First-principles data

## amorphous multicomponent oxide with In, Ga and Zn cations in a mole ratio of 10:1:1, In atom (neighbours O at 2.06, 2.08, 2.12 and 2.25 Å; H at 1.81 Å; nearest metal In at 3.14 Å; 1.81 Å from the defect) at an O vacancy holding one H (charge -1; as H on metal; the missing O was bonded to 4 In; nearest metals In at 2.2 Å, In at 2.2 Å, In at 2.2 Å, In at 2.3 Å and In at 3.6 Å)
HSE06 ΔSCF on r²SCAN geometries results
remark: not checked against measurements; a learned potential made the glass; it may ionize in a larger cell; metals trap two of the electrons, and in HSE06 such forms are almost never as stable as charge +1; without the cell's charged background, about 0.2 eV higher per unit of positive charge
ΔEB(In 3d) with respect to the pristine-film In average: 0.00 eV

## Mo(OH)* + H* → Mo* + H2O* on Mo(111)
RPBE//rev-vdW-DF2 results
remark: the saddle is only one stage's, and another may be higher; DFT didn't follow the whole path
energy barrier measured from the isolated adsorbed reactants: 1.92 eV

## thermal ALD of IrAl on Al/Ir-terminated IrAl(110) from Ir(acac)3, then Al(C2H5)3, doses: 10 Pa for 2 s then 100 Pa for 10 s, with 5 s purges, acac: acetylacetonate
a mean-field microkinetic model on r²SCAN+rVV10//rev-vdW-DF2 (worse than guessing on published processes) results
remark: this model missed its lab check; the model has no sink for the precursor's carbon, so any that stays limits growth; no growth of IrAl, with solid Al2O3 favoured; that may be false, as this functional puts deposition too far uphill; the co-reactant alone keeps depositing its own metal; not yet steady
net GPC (Al, 400 °C): 0.00 atoms/nm²
net GPC (Ir, 400 °C): 0.00 atoms/nm²

## aqueous equilibrium [Ca(H2O)8]²⁺ + C2H4O7P2⁴⁻ ⇌ [Ca(C2H4O7P2)(H2O)4]²⁻ + 4 H2O, ligand, in any protonation state: 1-hydroxyethane-1,1-diphosphonate
r²SCAN-D4/SMD//B3LYP-D4 with 12 explicit outer waters results
remark: the same calculation in ωB97M-V/SMD missed its lab check; the method's mean absolute error on like measurements is 1.9 log units
log10 of the stability constant at 25 °C: 9.3

## amorphous indium zinc oxide with an atomic In:Zn ratio of 2:1, O atom (bonded to 2 In and 2 Zn; 3.67 Å from the defect) at interstitial H (charge -1; as H on metal; nearest metals Zn at 1.6 Å, In at 2.1 Å, In at 3.1 Å, In at 3.6 Å and Zn at 3.6 Å)
DFT (r2SCAN) results
remark: not checked against measurements; a learned potential made the glass; usually not the lowest form at this charge; without the cell's charged background, about 0.2 eV higher per unit of positive charge; with the core hole its sign may differ
O 1s XPS binding energy shift (initial-state approximation) referenced to the mean of all O sites in the defect-free film: -0.43 eV
initial-state O 1s core-level shift (CLS) from the same atom's binding energy in the pristine structure: -0.21 eV

## MoSi2 in I4/mmm, tetragonal, Mo-site Ta
RPBE results
remark: not checked against measurements
formation energy above that of the most favorable Ta site, at the Mo-rich extreme where the formation energy of a native defect falls to zero: 1.52 eV
formation energy above that of the most favorable Ta site, at the Si-rich extreme where the formation energy of a native defect falls to zero: 0.00 eV
E_f − E_f,min for Ta sites at mid-range chemical potentials: 0.00 eV

## O interstitial in amorphous In-Ga-Zn-O (In:Ga:Zn = 5:1:3), at a site where it rests at charge 0 as a peroxide ion, with O bonded to In at 2.17 Å, In at 2.21 Å, and O bonded to Zn at 2.00 Å, Zn at 2.07 Å, Zn at 2.19 Å, Fermi level at the conduction band minimum, against ½O2
HSE06 (relaxed in HSE06) results
remark: a learned potential made the glass; not checked against measurements, and a related check on crystals missed; one site in one model
defect formation energy, q = 0: 0.82 eV
defect formation energy, q = -1: -0.03 eV
defect formation energy, q = -2: -1.10 eV

## AlCl3/cubic TaN(100) adsorption system (bare surface, distorted), coverage 0.65 per nm², intact
r²SCAN+rVV10 results
remark: this method missed its lab check; the thin slab distorts; the surface is metastable, as it has a lower form
adsorption energy referenced to half a gas-phase Al2Cl6 molecule: -2.67 eV

## AlN in P63mc, hexagonal, Mn on Al's site at the I1 stacking fault on (0001), charge -1
HSE06 on r²SCAN geometries results
remark: not checked against measurements
dopant segregation energy at the site closest to the fault plane, taken from the side of the polar fault with the lower dopant energy, negative values meaning segregation is favored: 0.125 eV
dopant segregation energy at the most favorable site near the fault, taken from the side of the polar fault with the lower dopant energy, negative values meaning segregation is favored: -0.024 eV

## the reaction MoH(NH2)Cp2* → MoHCp2* + NH2* on Mo/N-terminated β-Mo2N(001)
rev-vdW-DF2 results
remark: this method puts whole depositions too far uphill
reaction energy for separately adsorbed reactants and products: -0.05 eV

## ZrHfO4 in P-1, triclinic, interstitial As atom, an ordered alloy, in the growth that favours it most, with chemical potentials relative to the elements of 0 eV for As
r²SCAN with HSE06 band edges results
remark: a lower state may be missing; not checked against measurements
formation energy (charge +3, Fermi level at VBM): -3.80 eV
formation energy (charge +2, Fermi level at VBM): -0.27 eV
formation energy (charge +1, Fermi level at VBM): 1.87 eV
formation energy (charge -1, Fermi level at VBM): 9.95 eV
formation energy (charge -2, Fermi level at VBM): 14.58 eV
formation energy (charge -3, Fermi level at VBM): 18.60 eV

## aqueous conversion of [Ga(C2H7NO)(H2O)4]³⁺ (octahedral, singlet, ligand bound by 1 alcohol OH and 1 amine N, protonated at coordinated alcohol O) to [Ga(C2H7NO)(H2O)5]³⁺ (octahedral, singlet, ligand bound by 1 amine N, protonated at alcohol O), balanced by liquid water; ligand, in any protonation state: ethanolamine
LC-ωPBE-D3(BJ)/SMD//B3LYP-D4 with no outer waters results
remark: not checked against measurements
standard Gibbs energy change (ΔG°, 25 °C): 19.4 kJ/mol

## amorphous indium zinc oxide with an atomic In:Zn ratio of 1:1, O atom (neighbours Zn at 1.87 Å (which has 4 O), Zn at 2.00 Å (4 O), In at 2.23 Å (5 O), In at 2.40 Å (6 O)), defect-free, quenched sample 1, 1 eV broadening, energy scale calibrated to ZnO's measured peak
r²SCAN with a full core hole results
remark: not checked against measurements; a learned potential made the glass
cross section at the 1st of 5 maxima in the O K-edge NEXAFS spectrum: 0.93 Mb
absolute height of the 2nd of 5 peaks in the oxygen K-edge absorption spectrum: 0.89 Mb
photoabsorption cross-section σ at the 3rd of 5 O K-edge peaks: 0.86 Mb
σ_peak (O K-edge, peak 4 of 5): 0.44 Mb
σ_peak (O K-edge, peak 5 of 5): 0.48 Mb

## [WO3(C2H4NO2)(OH)]²⁻(aq), octahedral, singlet, ligand bound by 1 amine N and 1 carboxyl O; ligand, in any protonation state: glycinate
B3LYP-D4/C-PCM with 12 explicit outer waters results
average W–O(carboxyl) bond length: 2.253 angstrom
dav(W–N_amine): 2.352 angstrom
⟨r(W–O_oxo)⟩: 1.791 angstrom
average W–O(hydroxide) bond length: 2.040 angstrom
number of hydrogen bonds donated to outer-sphere water molecules: 2
number of HOH···solute hydrogen bonds from the outer waters: 9

## amorphous InGaZnO4, Zn atom (bonded to 5 O; to 4 O without the defect; 2.22 Å from the defect) at interstitial H (charge +1; as a hydroxyl; nearest metals Zn at 2.2 Å, Zn at 2.4 Å, In at 2.5 Å, Ga at 2.7 Å and Ga at 2.8 Å)
LAK on r²SCAN geometries results
remark: such values missed their lab check; a learned potential made the glass
⁶⁷Zn quadrupolar coupling constant C_Q: -12.2 MHz

## CuAu-I ordered GaInAs2, defect pair of an In vacancy and an interstitial H atom, an ordered alloy, in its lowest form at each charge
DFT (r2SCAN) results
remark: not checked against measurements
minimum principal component of the elastic dipole tensor for q = 0 (positive = expansive): -16.6 eV
middle principal value of the elastic dipole tensor Pij at q = 0 (positive = expands the crystal): -3.5 eV
maximum eigenvalue of the elastic dipole tensor Pij for q = 0 (positive = expansive): -2.3 eV

## F-terminated Si(110) (one F per surface Si atom), etch step (*Si)(*SiF)2SiF + HF(g) → (*Si)(*SiF)SiF2 + *SiHF (HF breaking the Si-Si chain bond), 1.25 nm² cell
r²SCAN+rVV10 results
Si-F distance at the transition state (a bond that the reaction forms): 1.87 Å
Si-H distance at the transition state (a bond that the reaction forms): 1.77 Å
scissile F–H bond length in the transition structure: 1.23 angstrom
TS bond distance of the Si–Si bond cleaved in the reaction: 2.68 angstrom
ν_imag(TS) (lower bound): 1052 1/cm

## the reaction CH3CH(CH3)CH3* → CH3CH(CH2)CH3* + H* on Al-terminated γ-TiAl(110)
r²SCAN+rVV10//rev-vdW-DF2 results
remark: the same calculation in rev-vdW-DF2 missed its lab check; the slab's lower magnetic state isn't used
activation barrier relative to the adsorbed reactant: 1.58 eV
transition-state energy relative to the gas-phase reactant: 1.27 eV

## hydroxylated monoclinic ZrO2 (-111) surface with a bridging OH density of 4.5 nm⁻², reaction C6H11O* + H2O → C6H12O + OH* at a full inhibitor layer of 3-hexyne (bound by hexyne + H* → C6H11*; 3.0 per nm²), 1.33 nm² cell
HSE06-D3(BJ)//r²SCAN+rVV10 results
remark: r2SCAN+rVV10 missed its lab check on layers' densities and losses; the top comes before the co-reactant splits
reaction barrier from the adsorbed state: 1.59 eV
saddle-point energy relative to the isolated reactants: 0.40 eV

## gaseous SeO2F2, name: difluorodioxoselenium
ωB97M-V//ωB97X-D3(BJ) results
O 2p AO contribution to the excess-electron MO (optimized anion): 35 %
F 2p AO contribution to the excess-electron MO (optimized anion): 27 %
Se 4s AO contribution to the excess-electron MO (optimized anion): 17 %
Se 4p AO contribution to the excess-electron MO (optimized anion): 16 %
√⟨r²⟩ of the excess-electron orbital at the anion's equilibrium structure: 1.7 angstrom

## LaAlO3 with the perovskite structure, stress-free, space group Imma, pseudocubic axes a ≤ b ≤ c, single domain at 0 K and fixed strain
r²SCAN+rVV10 with PBEsol's Born charges and ε∞ results
remark: its symmetry isn't settled
static relative permittivity along the a axis: 26.0
static εr along b: 26.4
c-axis static dielectric constant: 26.4

## amorphous multicomponent oxide with In, Ga and Zn cations in a mole ratio of 4:2:3, O atom (bonded to 2 In and 1 Zn; 2.88 Å from the defect) at interstitial H (charge -1; as a hydroxyl; nearest metals Zn at 2.6 Å, In at 2.6 Å, In at 2.7 Å, Ga at 2.8 Å and Ga at 3.1 Å)
DFT (r2SCAN) results
remark: such values missed their lab check; a learned potential made the glass; it may ionize in a larger cell; metals trap two of the electrons, and in HSE06 such forms are almost never as stable as charge +1
nuclear quadrupole coupling constant C_Q of ¹⁷O: 5.44 MHz
electric field gradient asymmetry parameter: 0.53

## protolytic elimination of HCl from TiCl4 + H2O2 to form Ti(OOH)Cl3 in the gas phase
ωB97X-D3(BJ) results
Ti–Cl bond distance (reacting bond, first reactant): 2.16 angstrom
MBO(Ti–Cl) for the reacting bond in the first reactant: 1.20
Hirshfeld stockholder charge of the first reactant's titanium atom: 0.42 e
length of the reacting H–O bond in the second reactant: 0.97 angstrom
H–O Mayer bond order in the second reactant (reacting bond): 0.98

## gas-phase ligand exchange Cu(Me-amd) + BH3 → CuH + BH2N(C(CH3)(NCH3))(CH3), Me-amd: N,N'-dimethylacetamidinate
r²SCAN-D4//ωB97X-D3(BJ) results
remark: not checked against measurements
ΔrH(298 K): -105.7 kJ/mol

## bare W(110), reaction [S]* + Mo(NMe2)4 → NMe2* + [S]Mo(NMe2)3* (Mo(NMe2)4 = tetrakis(dimethylamido)molybdenum) at a full inhibitor layer of butanethiol (bound by BuSH → C4H9* + S* + ½ H2; 2.7 per nm²), less one molecule per cell,, 1.48 nm² cell
r²SCAN+rVV10 results
remark: not checked against measurements; from a constrained structure, not a true saddle; the top may be a constrained point on the way into the layer
saddle-point energy relative to the isolated reactants: -0.28 eV

## electron-induced loss of a singly charged hydrogen cation from gas-phase FeH(CO)2 leaving neutral Fe(CO)2 and 2 free electrons
PBE0-D3(BJ)//ωB97X-D3(BJ) results
remark: not checked against measurements; the double hybrid and the other functionals disagree; a ground state's spin is unsure
0 K thermochemical threshold energy: 16.03 eV

## the second transition state in the aqueous cleavage of the Si-Br bond of SiH3-Br by water, 3 further explicit waters, in pure water, associative path; at this point: Si-Br breaks and H transfer
B3LYP-D4/C-PCM results
d(Si–Br) for the bond to the leaving group: 3.118 angstrom
imaginary frequency magnitude: 498 1/cm

## gas-phase ion-pair formation e⁻ + ZnCl2(NMe3) → ZnCl2⁻ + NMe3⁺ + e⁻
B2GP-PLYP-D3(BJ)//ωB97X-D3(BJ) results
remark: not checked against measurements
0 K thermochemical threshold energy: 7.75 eV

## gas-phase silyl group transfer between Al(CH3)2Cl and SiH4 producing Al(SiH3)(CH3)Cl and CH4
transition-state theory with Eckart tunneling on CCSD(T)//ωB97X-D3(BJ) results
remark: not checked against measurements
log₁₀[k∞(100 °C)/(cm³ molec⁻¹ s⁻¹)]: -33.9
log₁₀[k∞(200 °C)/(cm³ molec⁻¹ s⁻¹)]: -29.6
log₁₀[k∞(300 °C)/(cm³ molec⁻¹ s⁻¹)]: -26.6
log₁₀[k∞(400 °C)/(cm³ molec⁻¹ s⁻¹)]: -24.5

## Si substituting for Cu at the (112)[1-10] symmetric tilt grain boundary in θ-CuAl2, one solute atom per 0.83 nm²
DFT (PBEsol) results
remark: not checked against measurements; the fracture surfaces are metastable
Rice-Wang ΔW_sep per solute, most favorable free-surface site on either side of the fracture (< 0 embrittling): -0.69 eV

## isolated neutral Na–La diatomic system, lowest electronic state found, the interaction energy over the bare nuclei's repulsion
scalar-relativistic r²SCAN results
remark: not checked against measurements; r2SCAN's free La atom has a configuration that isn't the lowest in CCSD(T)
φ(r = 1.5 Å): 0.00329
φ(r = 1.6 Å): 0.00252
φ(r = 1.8 Å): 0.00141
φ(r = 2 Å): 0.000767
φ(r = 2.2 Å): 0.000402
φ(r = 2.4 Å): 0.000181

## 3C-SiC in F-43m, Zn on C's site
DD-RSH-CAM results
remark: a charge may not be stable
acceptor level (0/−1) above Ev: 2.41 eV
acceptor level (0/−1) below Ec: 0.03 eV